compound, space group, system, method, remark, result
gaseous SeCl(NMe2)⁻, -, "doublet, in loosely held pieces, anion of: chloro(dimethylamido)selenium", ωB97X-D3(BJ), -, zero-point energy E_ZP 2.263 eV
Pca2_1 HfO2 (001) slab in vacuum (6 cation layers), -, "polar axis c, 1×2 cell, with 2 × (OH⁻ added on the positive face and H⁺ added on the negative face), doped with 1 Al for Hf and 1 F for O per 52 Å² cell, dopants in the outermost cation layer at the polarization's positive face", PBEsol on r²SCAN+rVV10 geometries, not checked against measurements; sensitive to the arrangement of H, vacuum-level offset of the doped film minus that of the undoped film (positively polarized surface relative to negatively polarized surface) -0.09 eV
a-Al2O3 with an OH site density of 7.2 sites/nm², -, "reaction tBuCOOH → O2CtBu* + H* (by O-H scission; tBuCOOH = pivalic acid), slab cell with a surface area of 1.11 nm²", rev-vdW-DF2//r²SCAN+rVV10, r2SCAN+rVV10 missed its lab check on barriers; one patch of a glass that a learned potential made; the slab has a lower form, "transition-state level, with the zero of energy at the separated reactants -1.11 eV"
oxygen vacancy after NH addition in the near-interface region of an all-amorphous SiO2-on-InGaZnO4 stack (model #2), -, 0.4 Å into the a-SiO2 from interface 1, DFT-r2SCAN, one site in one model; includes a wider rearrangement of the stack; not checked against measurements, "binding energy (positive if bound) relative to a free NH radical, charge 0 before and after 5.00 eV; binding energy of NH relative to the isolated radical (Fermi energy at the a-InGaZnO4 valence-band maximum, positive if favourable) 3.51 eV; NH binding energy E_b (vs. free radical, positive = bound, E_F at a-InGaZnO4 midgap) 5.00 eV; binding energy with respect to the gas-phase NH radical (positive when bound) for E_F at the conduction band edge of amorphous InGaZnO4 5.00 eV"
one Ru atom on free-standing monolayer h-BN with a single B vacancy whose 3 rim atoms are replaced by O, -, -, r²SCAN+rVV10, not checked against measurements; assumes that the spin changes freely, penetration barrier through the sheet from the landing site 2.34 eV
the gas-phase dissociation B(tBu)Cl2⁻ → BCl2⁻ + tBu, -, -, ωB97M-V//ωB97X-D3(BJ), not checked against measurements, energy of dissociation at 0 K 2.88 eV
clean Ta(110) surface, -, "O atom (in OH; bonded to H, and to 3 Ta of the surface) of reacted acetic acid (split into C2H3O (on Ta) and OH (on Ta)), surface coverage 0.81 nm⁻²", RPBE ΔSCF on r²SCAN+rVV10 geometries, not checked against measurements; other products may be lower, "O 1s core-electron binding energy shift (ΔCEBE) from the O with bonded neighbours H and C in AcOH vapour, once the pre-adsorption work function is added to the surface value -2.64 eV"
monoclinic HfO2, #14, "(F_O–Ti_Hf) defect complex, most stable geometry for each charge state", DFT-HSE06, the supercell may bias an open shell's anisotropy; not checked against measurements, "slope of the defect formation energy versus biaxial strain in the (001) plane (tensile positive) for charge state 0 36 meV/%; formation energy change per unit tensile strain under [100] uniaxial stress, defect charge 0 -1 meV/%"
"bare NiSi (010) substrate (Pnma axes, b < a, c)", -, "C atom (bonded to 3 H and C) of intact adsorbed EtOH, surface coverage 0.89 nm⁻²", PBEsol ΔSCF on r²SCAN+rVV10 geometries, "not checked against measurements; the thin slab distorts; the surface is metastable, as it has a lower form; the hole is probably overscreened in this small cell", "core-level C 1s binding-energy shift (relative to C bonded to 3 H and C in gaseous EtOH, after adding the adsorbate-free surface's work function) -0.50 eV"
sinoite (Si2N2O), -, "(N_O–H_i) defect complex, +1 charge state, S = 1/2, symmetry close to Cs", PBEsol on HSE06 geometries, -, total spin population on the H atoms 0.02 electrons; total spin population on the N atoms 0.92 electrons; total spin population on the O atoms 0.07 electrons; total spin population on the Si atoms -0.01 electrons
reaction Rh(Me-amd)* + O* → Rh(CH3NC(CH3)NCH2)* + OH* on Rh(111), -, "Me-amd: N,N'-dimethylacetamidinate", rev-vdW-DF2, -, "length of the breaking C-H bond in the transition state 1.51 Å; length of the forming H-O bond in the transition state 1.12 Å; transition-state imaginary-mode wavenumber with immobile slab atoms, sign dropped 851 cm-1; net atomic Bader charges summed over the adsorbate in the transition state -0.67 e; zero-point energy correction to the forward activation energy -0.17 eV"
"Si0.5Ge0.5(100)-(2×1), with one Cl on each dimer atom", -, "etch step (*Ge)(*GeCl)(*Si)SiCl + HCl(g) → (*Ge)(*GeCl)SiCl2 + *SiH (HCl breaking the Si-Si back bond), 1.22 nm² cell", transition-state theory on HSE06-D3(BJ)//r²SCAN+rVV10, r2SCAN+rVV10 missed its lab check on barriers; one random arrangement of the alloy, "log10 of the reaction rate per free site (s⁻¹) from the gas at 1 Torr and 25 °C -22.7; log10 of the reaction rate per free site (s⁻¹) from the gas at 1 Torr and 250 °C -11.7; log10 of the reaction rate per free site (s⁻¹) from the gas at 1 Torr and 600 °C -5.7; common logarithm of the elementary-step rate constant in s⁻¹ at 25 °C, referenced to the adsorbed state -16.3; common logarithm of the elementary-step rate constant in s⁻¹ at 250 °C, referenced to the adsorbed state -4.5"
aqueous half-reaction [Fe(C6H5O7)(H2O)3] + e⁻ ⇌ [Fe(C6H5O7)(H2O)3]⁻, -, "ligand, in any protonation state: citrate", PBE0-D3(BJ)/SMD//B3LYP-D4 with no outer waters and a literature proton hydration energy, the same calculation in ωB97M-V/SMD missed its lab check; the method's mean absolute error on like measurements is 0.38 V, standard reduction potential on the SHE scale 0.41 V
clean Ir(111) surface, -, "C atom (in CH3Ga; bonded to 3 H and Ga) of reacted GaMe3 (split into CH3Ga (on Ir) and 2 × CH3 (on Ir)), surface coverage 0.98 nm⁻²", r²SCAN ΔSCF on r²SCAN+rVV10 geometries, not checked against measurements; other products may be lower, "shift in carbon 1s binding energy from that of carbon bonded to 3 H and Ga in trimethylgallium vapour, on adding the work function of the surface without the adsorbate -0.48 eV; initial-state part of the C 1s shift (relative to C bonded to 3 H and Ga in gaseous GaMe3, after adding the adsorbate-free surface's work function) 1.64 eV; final-state (screening) part of the C 1s shift (relative to C bonded to 3 H and Ga in gaseous GaMe3, after adding the adsorbate-free surface's work function) -2.12 eV"
Σ3 (110)/(114)[1-10] asymmetric tilt GB in B1-MgO, -, -, DFT-PBEsol, "from thin grains and few k-points, so it can be tenths of an eV off; the two grains' band edges are offset, which narrows the gap", highest occupied level relative to the bulk valence band maximum 0.60 eV; lowest unoccupied level relative to the bulk conduction band minimum -1.03 eV
"(benzene)(1,3-cyclohexadiene)ruthenium adsorbed on hydroxylated anatase TiO2(001), with 4.7 terminal OH per nm²", -, "coverage 0.78 × 10¹⁴ cm⁻², molecular state", RPBE-D3//r²SCAN+rVV10, not checked against measurements; the real surface's reconstruction is left out, E_ads (negative for stable adsorption) -0.91 eV
amorphous In-Zn oxide (In:Zn = 1:2), -, "Zn atom (bonded to 3 O; to 4 O without the defect; 1.74 Å from the defect) at an O vacancy (charge 0; the missing O was bonded to 1 In and 3 Zn; nearest metals In at 1.3 Å, Zn at 1.7 Å, Zn at 2.4 Å, Zn at 2.6 Å and Zn at 3.5 Å)", LAK on r²SCAN geometries, such values missed their lab check; a learned potential made the glass, ⁶⁷Zn NMR quadrupolar coupling parameter C_Q -18.7 MHz
SiGe (F-43m) with Bi on 0.926% of the Si sites (2.2×10²⁰ cm⁻³), -, "ordered alloy, periodic array of neutral dopants, at the undoped r2SCAN lattice, no spin-orbit coupling", DFT-r2SCAN, not checked against measurements, dopant-induced VB edge shift (host-core reference) -0.010 eV; spectral weight retained by the valence band edge 99 %; VBM weight on Bi 0.7 %; host-core-aligned shift of the conduction band minimum (CBM) with doping -0.027 eV; fraction of spectral weight preserved at the conduction band edge 97 %; atom-projected weight of Bi at the conduction band edge E_C 2.1 %
dissociation of adsorbed CH2CH into adsorbed C2H2 and an adsorbed H atom on Si-terminated IrSi(011) (axes b < a < c), -, -, optB88-vdW//rev-vdW-DF2, the same calculation in rev-vdW-DF2 missed its lab check, "E_TS − E_IS, with the adsorbed reactant as initial state 1.18 eV"
"Ru–I pair (neutral atoms, isolated)", -, "collision treated classically, repulsive wall only, lowest state found, as a function of relative translational energy", scalar-relativistic ωB97M-V, not checked against measurements, momentum-transfer cross section at 100 eV 5.45 Å²; momentum-transfer cross section at 300 eV 3.53 Å²; momentum-transfer cross section at 1000 eV 1.96 Å²; momentum-transfer cross section at 3000 eV 1.07 Å²
clean Cu(111) surface, -, "Cl atom (bonded to Mo, and to 2 Cu of the surface; one of 2 alike) of intact adsorbed MoCl5, surface coverage 1.14 nm⁻²", r²SCAN ΔSCF on r²SCAN+rVV10 geometries, not checked against measurements, "initial-state contribution to the Cl 2p3/2 core-level shift relative to Cl bonded to H in gas-phase HCl, with the work function of the adsorbate-free surface added 0.21 eV"
the gas-phase dissociative electron attachment e⁻ + MgCp(NCO) → MgCp⁻ + NCO, -, -, ωB97M-V//ωB97X-D3(BJ), not checked against measurements, 0 K thermochemical threshold energy 3.88 eV
aqueous species Cu(C2H3N)(H2O)3⁺, -, "distorted tetrahedral, singlet, ligand bound by 1 N; ligand, in any protonation state: acetonitrile", ωB97M-V/SMD//B3LYP-D4 with no outer waters, -, HOMO energy -8.992 eV; lowest virtual orbital energy ε_L (possibly a diffuse state) 0.503 eV; gas-to-solution transfer energy (continuum solvent model) -232.9 kJ/mol; total dipole moment (COM origin) 2.52 D
Zn-doped rutile TiO2 with 1 Zn replacing Ti and 2 interstitial H per 8 formula units, -, "lowest-energy configuration found, relaxed to zero stress, space group Cm, parent rutile axes with a ≤ b", DFT-PBEsol, not checked against measurements; undoped rutile TiO2 comes out much too soft; includes local shifts around the defects, polar displacement parallel to a averaged over titanium sites 0.092 Å; average Ti polar off-centering along b 0.040 Å; mean Ti polar displacement along the c axis 0.000 Å; ionic polarization calculated from formal charges 14.5 μC/cm2